Simulation summary

Crystal, Symmetry, Case, Functional, Remark, Result
gas-phase H2 oxidative addition to the (acac)Rh fragment giving (acac)RhH2, -, acac: acetylacetonate, transition-state theory with Eckart tunneling on PBE0-D3(BJ)//ωB97X-D3(BJ), "the same calculation in ωB97M-V missed its lab check on rates; in ωB97M-V at 300 °C it's limited by collisions, so only an upper bound; a ground state's spin is unsure; a lower saddle may exist; needs a change of spin, so may be far slower; overstated, as the saddle lies below the reactants; may be far slower at low pressure", log10 of the high-pressure-limit rate constant (cm³ molecule⁻¹ s⁻¹) for the singlet pathway at 100 °C -8.8; log10 of the high-pressure-limit rate constant (cm³ molecule⁻¹ s⁻¹) for the singlet pathway at 200 °C -8.8; log10 of the high-pressure-limit rate constant (cm³ molecule⁻¹ s⁻¹) for the singlet pathway at 300 °C -8.7; log10 of the high-pressure-limit rate constant (cm³ molecule⁻¹ s⁻¹) for the singlet pathway at 400 °C -8.7
gaseous Fe(CO)5, -, name: pentacarbonyliron, B2GP-PLYP-D3(BJ)//ωB97X-D3(BJ), not checked against measurements; the double hybrid and the other functionals disagree, vertical ionization potential 9.90 eV
dissociative ionization of gaseous VO2Cl into VOCl + O⁺ + 2 e⁻ by electron impact, -, -, B2GP-PLYP-D3(BJ)//ωB97X-D3(BJ), not checked against measurements, thermochemical reaction threshold ΔE(0 K) 19.79 eV
cyclo[CCCH2CHCCCHCH2]* → CCHCH2CCCH2CHC* on Ir(211), -, -, harmonic transition-state theory on r2SCAN+rVV10//rev-vdW-DF2, the same calculation in rev-vdW-DF2 missed its lab check on barriers, "base-10 logarithm of the forward reaction rate constant in s⁻¹ at 200 °C 4.2; base-10 logarithm of the forward reaction rate constant in s⁻¹ at 300 °C 5.8; base-10 logarithm of the forward reaction rate constant in s⁻¹ at 400 °C 7.0; log10(k_−1/s⁻¹), reverse step, T = 300 °C 2.3"
amorphous InGaZnO4, -, "Ga atom (bonded to 5 O; to 4 O without the defect; 3.83 Å from the defect) at an O vacancy (charge +2; the missing O was bonded to 2 Ga and 1 Zn; nearest metals Zn at 1.8 Å, Ga at 2.2 Å, Ga at 2.3 Å, Zn at 2.9 Å and Zn at 3.4 Å)", r2SCAN meta-GGA, "not checked against measurements; a learned potential made the glass; without the cell's charged background, about 0.2 eV higher per unit of positive charge; with the core hole its sign may differ", "Ga 1s binding energy shift in the initial-state approximation, relative to the Ga mean in the pristine film -0.10 eV; ΔEB(Ga 1s, initial state) with respect to the same site in the defect-free cell -0.13 eV"
"AlCl3 adsorbed on amorphous Si2N2O with 1.7 NH2, 3.4 OH and 3.4 NH per nm²", -, "coverage 0.85 per nm², intact", r2SCAN+rVV10, "one small patch, and a learned potential made the glass; the surface is metastable, as it has a lower form; a bond of the surface opens", "Bader charge on the adsorbate (net, positive for electron loss) -0.01 e; vacuum level shift ΔE_vac due to adsorption 1.66 eV"
gas-phase dissociation Si(NMe2)3(OMe)⁺ → Si(NMe2)2(OMe) + NMe2⁺, -, -, ωB97M-V//ωB97X-D3(BJ), "not checked against measurements; a ground state's spin is unsure; the ion is taken intact, though it has a lower isomer", dissociation energy at 0 K 5.89 eV
dissociative ionization of gaseous GaH2(AsH3) into GaH(AsH3) + H⁺ + 2 e⁻ by electron impact, -, -, ωB97M-V//ωB97X-D3(BJ), not checked against measurements, thermochemical reaction threshold ΔE(0 K) 15.21 eV
ring opening of adsorbed cyclo[CCCHCHCH] to adsorbed CCHCHCHC on Si-terminated Mo3Si(110), -, -, RPBE//rev-vdW-DF2, not checked against measurements, reaction energy at infinite separation of the adsorbed species 0.34 eV
the aqueous cleavage of the Si-N bond of Si(CH3)(NH2)2-NHSiH3 (a cluster model of SiCN) by acid hydrolysis with H3O⁺, -, "3 further explicit waters, etchant at 1 mol/L, associative path", ωB97M-V/SMD//B3LYP-D4, this method missed its lab check, "G_rel of the reactant complex (RC) at 25 °C, with the infinitely separated reactants set to zero -20.2 kJ mol⁻¹; ΔG‡(TS1) vs. separated reactants (Si–O formation, 25 °C) -6.3 kJ mol⁻¹; free energy of intermediate 1 (adduct) at 25 °C with respect to the separated reactants -18.5 kJ mol⁻¹; ΔG of the second intermediate vs. separated reactants (adduct, 25 °C) -5.2 kJ mol⁻¹; ΔG(TS3, H transfer) vs. separated reactants at 25 °C 7.5 kJ mol⁻¹; Gibbs energy of the third reaction intermediate (adduct) minus the summed Gibbs energies of the individual reactants at 25 °C -47.3 kJ mol⁻¹"
Si40O40N18C10H14 model of amorphous SiOCN with 11 at.% hydrogen, -, "reaction Si-C + H2O → Si-OH + H-C of one molecule with one Si-C bond, at one 1.98 Å bond picked for a low transition state and for a low product, with the attacked Si bonded to 2 O, 1 N and 1 C, and the leaving C to 2 H and 2 Si at angles of 97°, 109° and 140° to the bond, in the product", r2SCAN+rVV10, the glass is a bond-switching model, Si–C distance for the scissile bond (attacked to departing atom) 3.49 Å; Si–O_mol distance at the attacked Si 1.62 Å; distance between the attacking molecule's oxygen and the transferring hydrogen 2.46 Å; distance between the leaving-group carbon and the transferring hydrogen 1.09 Å
clean (0001) surface of ruthenium, -, "band of the rock of CH3 bonded to C (2 modes per cell) at the reacting site before the step Et* + H* → C2H6 (earlier: C2H6 dissociates at a bond to H), 1.0 nm² supercell", GGA-PBEsol, such values missed their lab check in r2SCAN+rVV10, intensity-weighted average harmonic wavenumber 966 cm^-1
gaseous PbOF2, -, name: difluorooxolead, ωB97M-V without VV10//ωB97X-D3(BJ), not checked against measurements, mean static electronic polarisability 6.46 Å3
adsorbed COOH on Co/Si-terminated CoSi2(110), -, -, rev-vdW-DF2, -, Bader charge on the adsorbate (net) -0.71 e; adsorption-induced work function shift Δφ for a surface area of 1.21 nm² per adsorbate -0.13 eV; top harmonic vibrational frequency of the adsorbed species 3609 cm^-1
AlN(0001) with 3/4 ML NH2 and 1/4 ML NH3 on the top-layer Al atoms, -, "trichloro(cyclopentadienyl)hafnium adsorbed, A = 1.00 nm², P = 10 Pa", transition-state theory on HSE06-D3(BJ)//r2SCAN+rVV10, not checked against measurements; the polar slab has an unscreened field, "log10 θeq of the intact molecule at 250 °C, neglecting reactions -7.3"
BuNH2 adsorbed on amorphous SiO2 with 4.1 Si-CH3 per nm², -, "molecular adsorption, coverage 0.69 nm⁻²", r2SCAN+rVV10, "one small patch, and a learned potential made the glass", "Bader charge on the adsorbate (net, positive for electron loss) 0.01 e; vacuum level shift ΔE_vac due to adsorption 0.14 eV"
"Mo(110), with half a layer of O in threefold hollows (2×1)", -, "reaction Hf(NMe2)4 → C8H23HfN4* + H* (by C-H scission, with the H going to the surface's O; Hf(NMe2)4 = tetrakis(dimethylamido)hafnium), 1.12 nm² cell", rev-vdW-DF2//r2SCAN+rVV10, r2SCAN+rVV10 missed its lab check on barriers; crowded by its periodic images; other bonds change too; the adsorbed molecule has a nearly broken bond, activation barrier relative to the adsorbed state 1.31 eV
OH-terminated amorphous Al2O3 (7.2 OH nm⁻²), -, "trimethylgallium adsorbed on a full inhibitor layer of (dimethylamino)trimethylsilane (bound by SiMe3(NMe2) + H* → SiC3H9* + C2H7N; 2.7 per nm²), 1.11 nm² surface unit cell", r2SCAN+rVV10, not checked against measurements; one patch of a glass that a learned potential made; the slab has a lower form, ΔE_ads for the molecularly adsorbed state (negative = stable) -0.61 eV
Si–O bond cleavage in Si(OH)3-OZr(OH)3 (zirconium silicate cluster model) by HF with H3O⁺ in aqueous solution, -, "3 more waters included explicitly, 1 mol dm⁻³ etchant with its components already associated, proceeds associatively", r2SCAN-D4/SMD//B3LYP-D4, "this method missed its lab check; the metal has fewer neighbors than in many solids, so may react far more easily than its film; the metal may hold too few waters; forms with a further bridge, which can be much lower, were left out", ΔG‡ at 25 °C (maximum rise in G from the reactants or any prior minimum) 44.9 kJ mol⁻¹; base-10 logarithm of the per-bond Eyring rate in s⁻¹ at 25 °C and a pre-associated etchant concentration of 1 mol L⁻¹ 4.9
diamond cubic Si, Fd-3m, "As–C defect pair (As_Si–C_i), lowest-energy configuration for each charge state", DD-r2SCAN, -, "relaxation volume (charge state +1, electron reservoir at the VBM) 10.0 Å3; relaxation volume ΔV_rel of the +1 charge state, Fermi energy at the conduction band edge 7.3 Å3; (dE_f/dε_∥)_min over orientations, (001) biaxial strain, tension positive, q = +1, EF = E_VBM -187 meV/%; max. slope of formation energy vs. (001) biaxial tensile strain across orientational variants of the defect, q = +1, EF = VBM 105 meV/%; dE_f/dε for uniaxial stress ∥ [110] (ε > 0 in tension, q = +1, EF = E_VBM, min. over orientations) -97 meV/%; upper limit over orientations of the formation energy vs. tensile strain slope, uniaxial stress along [110], charge +1, Fermi energy at the valence band edge 100 meV/%"
a-InGaZnO (In:Ga:Zn = 2:1:2), -, "O atom (bonded to 2 In and 1 Ga at 1.90 to 2.11 Å), quenched, defect-free, sample ID 2", LAK on r2SCAN geometries, such values missed their lab check; a learned potential made the glass, C_Q(¹⁷O) 4.78 MHz
amorphous HfO2 with a surface OH density of 6.7 nm⁻², -, "C atom (bonded to H, O and C) of intact adsorbed benzaldehyde, adsorbed at a surface density of 0.84 × 10¹⁴ per cm²", HSE06 ΔSCF on r2SCAN+rVV10 geometries, "its lab check passed, but had no case like this; one small patch, and a learned potential made the glass; less sure, as electrons probably drifted into a level that the hole pulls down", "C 1s core-level binding energy (CLBE, from the surface's pre-adsorption vacuum level, aligned to one measured peak) 292.34 eV"
"O-terminated TiN(111) (1 ML of O on the sites of the next N layer, with H on one third of the O atoms)", -, "N atom (in C6H20N3Sn, which has no bond to the surface; bonded to 2 C and Sn) of reacted Sn(NMe2)4 (split into C6H20N3Sn (with H2 from the slab, with no bond to the surface) and C2H7N (with H from the slab, with no bond to the surface)), adsorbed at a surface density of 1.08 × 10¹⁴ per cm²", RPBE ΔSCF on r2SCAN+rVV10 geometries, "its lab check passed, but had no case like this; an idealized termination; other products may be lower; the hole is probably overscreened in this small cell; a charge-transfer final state, so the main line may lie higher", Fermi-referenced N 1s XPS binding energy calibrated to a single measured peak 398.65 eV; N 1s relative binding energy (substrate line set to zero) 1.44 eV
ferroelectric LiNbO3, R3c, Ti on Li's site, G₀W₀@r2SCAN + r2SCAN relaxation energies, less sure for a partly filled d or f shell; the host's gap is unsure; a doubtful quasiparticle; not converged with the cell's size; not checked against measurements, (2+/+) level relative to the valence band maximum 4.53 eV
Au, Fm-3m, "cleavage fracture on a (111) plane decorated with In_Au substitutional defects, In coverage 3.39 atoms nm⁻² or 1 per 4 primitive 1×1 cells, no net cell charge, cleavage through a 2.38 Å interlayer gap", PBEsol on rescaled r2SCAN geometries, the same calculation in r2SCAN missed its lab check, "E_seg per In atom (bulk → relaxed cleavage surface, negative values weaken cohesion) -0.57 eV; relative change in relaxed work of separation with respect to the pure crystal -15.7 %"
gaseous Ta(CF3)F3, -, name: trifluoro(trifluoromethyl)tantalum, ωB97M-V//ωB97X-D3(BJ), not checked against measurements, adiabatic EA 1.98 eV
perovskite polymorph of BaTiO3, -, "pseudomorphic (001) layer, in-plane strain εxx = εyy = -1%, P4mm, pseudocubic axes b ≥ a, one domain, constant-strain conditions at 0 K", DFT-LDA, "the same calculation in r2SCAN+rVV10 missed its lab check; functionals give different space groups; the cell is polar, so this may be a frozen ferroelectric's response", ⟨εs⟩ 590; static relative permittivity along the film normal 35.0; static dielectric constant along a 810; static relative permittivity along the b axis 910; static permittivity εc 35.0
"HfO2 in the antipolar Pbca structure, dual-substituted on the cation sublattice with 12.5% Ga and 12.5% Nb", -, "fully relaxed, single Hf24Ga4Nb4O64 SQS", r2SCAN meta-GGA, not checked against measurements, calculated bandgap energy (counting any defect levels) 3.41 eV
the gas-phase dissociation SnF2(NH2) → SnF(NH2) + F, -, -, B2GP-PLYP-D3(BJ)//ωB97X-D3(BJ), not checked against measurements, ΔE_diss(0 K) 2.83 eV
a-InGaZnO (In:Ga:Zn = 4:1:1), -, "O atom (bonded to 4 In; 2.71 Å from the defect) at an O vacancy holding two H (charge 0; as two H on metals; the missing O was bonded to 3 In and 1 Zn; nearest metals In at 2.1 Å, In at 2.1 Å, In at 2.1 Å, In at 3.3 Å and In at 3.8 Å)", r2SCAN meta-GGA, "such values missed their lab check; a learned potential made the glass; includes a lasting rearrangement of the glass; the sign means little, as η is near 1", C_Q(¹⁷O) 2.47 MHz; asymmetry parameter η of the electric field gradient tensor 0.93
bare W(110), -, "reaction Hf(NMe2)4 → Hf(NMe2)3* + NMe2* (Hf(NMe2)4 = tetrakis(dimethylamido)hafnium) at a full inhibitor layer of hexanethiol (bound by HexSH → C6H13S* + ½ H2; 6.1 per nm²), 1.48 nm² cell", r2SCAN+rVV10, "not checked against measurements; from a constrained structure, not a true saddle; the inhibitors move aside, over an unknown barrier", "ETS − E(separated reactants) 12.08 eV; activation barrier relative to the adsorbed state 12.52 eV; shift of the transition-state energy by the inhibitor, inhibited less uninhibited surface, each at its best site 15.67 eV"
neutral Co atom interacting with a neutral Cu atom in vacuum, -, lowest-energy spin-unrestricted solution found, scalar-relativistic r2SCAN, -, ⟨S^2⟩ at 0.25 Å separation 6.02; ⟨S^2⟩ at 0.3 Å separation 0.02; ⟨S^2⟩ at 0.35 Å separation 0.15; ⟨S^2⟩ at 0.4 Å separation 2.01; ⟨S^2⟩ at 0.45 Å separation 0.00; ⟨S^2⟩ at 0.5 Å separation 2.01